Calculated properties

formula	case	method	largest ∠N–Hf–S [deg]
gaseous Hf(NMe2)3(SMe)⁺	doublet, cation of: tris(dimethylamido)(methanethiolato)hafnium	ωB97X-D3(BJ)	116